Calculated properties

compound & symmetry & case & method & remark & result \\
\hline
hafnium zirconate & Pc & $\mathrm{La_{Zr}}$–$\mathrm{N_{O}}$ center, polar orthorhombic phase, Hf and Zr in alternate (001) planes, charge 0, at a 3-fold site of O, C1 symmetry, local vibrational mode: the only one, mainly a stretch of O-N & HSE06 at r²SCAN's lattice & its lab check passed, but had no case like this; may lie within the host's longitudinal optical band & harmonic frequency ω 858 cm⁻¹ \\
NiSi$_{2}$/Zn$_{0.67}$Mg$_{0.33}$O/NiSi$_{2}$ stack in short circuit ((0001)-oriented wurtzite film, Si-terminated (111) electrodes) & - & 8 cation planes thick, ordered alloy with zigzag chains of the rarer cation, fluorite-type NiSi2 strained to fit the film, abrupt single-domain model, planes counted from the interface that the polarization points away from & r²SCAN+rVV10 & not checked against measurements & layer-resolved out-of-plane cation–anion polar shift (cation layer 1) 0.52 Å; layer-resolved out-of-plane cation–anion polar shift (cation layer 2) 0.60 Å; layer-resolved out-of-plane cation–anion polar shift (cation layer 3) 0.60 Å; layer-resolved out-of-plane cation–anion polar shift (cation layer 4) 0.61 Å; layer-resolved out-of-plane cation–anion polar shift (cation layer 5) 0.61 Å; layer-resolved out-of-plane cation–anion polar shift (cation layer 6) 0.60 Å \\
a-Ga-Zn-O (Ga:Zn = 2:1) containing an H_i defect & - & sample-averaged value & HISS + transition-state theory with r²SCAN prefactors & a learned potential made the glass; the activation energy is too high, to judge by measurements & log D (base 10, D in cm²/s) at 100 °C with E$_{F}$ pinned at the CBM and trapping in the -1 charge state -25.7; log D (base 10, D in cm²/s) at 200 °C with E$_{F}$ pinned at the CBM and trapping in the -1 charge state -20.5 \\
reaction Ni(tmeda)Cl* → NiCl* + tmeda* on Ni/Si-terminated NiSi(010) (axes b < a < c) & - & tmeda: tetramethylethylenediamine & harmonic transition-state theory on rev-vdW-DF2 & this method missed its lab check on barriers; the saddle has no imaginary mode on a rigid slab; the surface itself rearranges & log₁₀ of the forward rate constant k$_{f}$ (s⁻¹) at 200 °C 9.2; log₁₀ of the forward rate constant k$_{f}$ (s⁻¹) at 300 °C 9.8; log₁₀ of the forward rate constant k$_{f}$ (s⁻¹) at 400 °C 10.2; log10 of the reverse reaction rate per site in s⁻¹ at unit coverages and 300 °C 8.8 \\
zinc-blende aluminium arsenide & F$\bar{4}$3m & $\mathrm{C_{As}}$–$\mathrm{O_{As}}$ center, defect charge 0, Cs point symmetry & RPBE at r²SCAN's lattice & further local modes may be missing & smallest bond length r(C–Al) at the defect centre (64-site cell, one-point Brillouin-zone sampling) 1.960 Å; average O–Al bond length (3 bonds of the defect O, 64-site supercell, single k-point) 1.943 Å \\
metallic silver & Fm$\bar{3}$m & under (001)[110] shear, all other stress components relaxed & RPBE & past the first instability in r2SCAN & true shear stress τ at γ = 14% 3.46 GPa; true shear stress τ at γ = 17.5% 3.72 GPa; true shear stress τ at γ = 21% 3.76 GPa; true shear stress τ at γ = 24.5% 3.69 GPa; true shear stress τ at γ = 28% 3.50 GPa \\
diamond-cubic Ge & Fd-3m & Al on Ge's site next to Al on Ge's site, net spin 1 μB at charge -1 and 0 μB at charge -2 & DD-r²SCAN & the pair isn't bound at some charges; the carrier changes its orbital on the way; such barriers missed their lab check, and real ones can be far lower & classical electron capture barrier at charge -1 from the configuration coordinate diagram 0.08 eV \\
amorphous ternary oxide containing gallium and zinc in a mole ratio of 1 to 5 & - & Zn atom (bonded to 4 O; 3.46 Å from the defect) at interstitial H (charge -1; as a hydroxyl; nearest metals Ga at 2.4 Å, Zn at 2.6 Å, Zn at 2.7 Å, Zn at 2.8 Å and Zn at 2.8 Å) & r2SCAN & not checked against measurements; a learned potential made the glass; metals trap two of the electrons, and in HSE06 such forms are almost never as stable as charge +1; includes a lasting rearrangement of the glass; without the cell's charged background, about 0.2 eV higher per unit of positive charge; with the core hole its sign may differ & initial-state contribution to the Zn 1s binding energy shift from the average over Zn atoms in the defect-free film -0.15 eV; initial-state chemical shift of the Zn 1s XPS binding energy from the same atom's defect-free value 0.09 eV \\
hydroxylated monoclinic ZrO2(001), with 7.5 bridging OH per nm² & - & C atom (in C4H13HfN2O; bonded to 3 H and N; one of 4 alike) of the adsorbed product of the step O-Hf(NMe2)3* + H2O → O-Hf(NMe2)2(OH)* + HNMe2 (earlier: Hf(NMe2)4 binds at O-H and loses NMe2 as HNMe2), coverage 0.93 per nm² & HSE06 ΔSCF on r²SCAN+rVV10 geometries & its lab check passed, but had no case like this; the product may have lower forms & C 1s BE (vs. E$_{vac}$ of the adsorbate-free surface, one-point calibration to experiment) 290.48 eV \\
HfO2/SiO2 on Si(001) & - & O atom (bonded to 2 Si at 1.65 to 1.66 Å with an angle of 142°; 5.8 Å from the defect's centre; 0.1 Å into the Si from the Si/SiO2 interface at the channel's upper face) at interstitial H (charge 0; spin moment 1 μB; 1.4 Å into the amorphous SiO2 from the Si/SiO2 interface at the channel's upper face) in a stack & PBEsol ΔSCF on HSE06 geometries & atoms' shifts narrowly missed their lab check; one small model of the interface & O 1s ΔBE, initial-state part (with defect minus without, same atom) 0.01 eV; O 1s ΔBE, final-state part (with defect minus without, same atom) -0.03 eV \\
reaction Rh(MeCp)(chd)* + O* → Rh(MeCp)* + cyclo[CH(O)CHCH2CH2CHCH]* on Rh(211) precovered with 7.9 O per nm² & - & 1.78 nm² cell, chd: 1,3-cyclohexadiene & harmonic transition-state theory on rev-vdW-DF2 & this method missed its lab check on clean surfaces' barriers; the layer rearranges into a higher form than its reference, and a lower one may exist; an adsorbate's ring lies on the surface, and has nearly left its metal; the barrier may be too low, as DFT didn't follow the whole path; an earlier saddle may be higher; may be too fast, as any rise to the separated fragments isn't counted & 200 °C forward rate constant per site at unit coverages, log10(k/s⁻¹) 2.3; 300 °C forward rate constant per site at unit coverages, log10(k/s⁻¹) 4.1; 400 °C forward rate constant per site at unit coverages, log10(k/s⁻¹) 5.4 \\
gaseous Y(NH2)(NEtMe)2 & - & name: amidobis(ethylmethylamido)yttrium & binary-encounter-Bethe (BEB) theory on Hartree-Fock orbitals with an ωB97M-V threshold & not checked against measurements & total electron impact ionisation cross-section at 8 eV 0.145 Å²; total electron impact ionisation cross-section at 10 eV 0.901 Å²; total electron impact ionisation cross-section at 12 eV 2.05 Å²; total electron impact ionisation cross-section at 15 eV 4.60 Å²; total electron impact ionisation cross-section at 20 eV 10.5 Å²; total electron impact ionisation cross-section at 30 eV 19.1 Å² \\